DFT results

CaNi₂Ge₂ (I4/mmm) was studied in phonons alone in PBEsol, at 300 K, where its electron mean free path at 300 K equals 6.2 nm. Within DFT-r2SCAN, the (311) C15 LaIr₂ surface is found to have an E_surf of 1.7 J m-2. Ni₅O₈ (C2/m) was studied in r2SCAN+U, where its net magnetization equals 0.0 Bohr magnetons per atom. PrCu₄Ga₈ (I4/mmm) was studied in DFT-r2SCAN, where its crystal density equals 7.80 g/cc, its decomposition energy (negative if stable) equals 61 meV/atom and its electronic density of states at the Fermi level N(EF) equals 0.30 per eV per atom. Within PET-MAD, the (101̄) Ni₅O₆ surface (C2/m) is found to have a MLIP molecular adsorption energy of H₂O (MLIP-relaxed structures) of -0.94 eV. the (110) Sr₃Pt₄In₄ surface (Immm) was studied in DFT-r2SCAN, where its E_surf equals 0.9 J m-2. Within the study of a defect (r2SCAN, along one configuration coordinate), a manganese-for-gallium substitution in GaAl₃N₄ (Pm) is found to have a FWHM of the defect emission band at 300 K of 0.54 eV and a defect electron-phonon coupling strength (Huang-Rhys S) of 8.5. Within DFT-HSE06, Mg₈ZnIr₇F₄₈ (R3̄) is found to have a computed energy gap of 0.0 eV. Within DFT-r2SCAN, the (001) surface of Hf4NiGa (P4/mcc) is found to have an E_surf of 2.0 J m-2. Within DFT-r2SCAN, the (100) Ti₂Te surface (Pnma) is found to have a work function φ of 4.0 eV. Within DFT-r2SCAN, TiSn₂O₆ (P4̄2₁m) is found to have a formation energy of -2.3 eV atom⁻¹. Within band alignment (HSE06, as a correction to r2SCAN+rVV10), the (001) AZTS surface (I4̄2m) is found to have a barrier height min(Φe, Φh) from GaAs at the HSE06 level of -0.35 eV, an Ev(GaAs) − Ev (HSE06, lowest-energy facet) of 0.25 eV and a ΔEc relative to GaAs (HSE06, most stable surface) of -0.35 eV.